Crystal	Symmetry	System	Theory	E(ε) − E(0) [meV/atom]	Average of the two in-plane principal stresses (tension taken as positive) [GPa]
MgZn4O5	Cm	-1% biaxial strain in the (100) plane	rigid-ion Morse (force field)	1.271	-1.723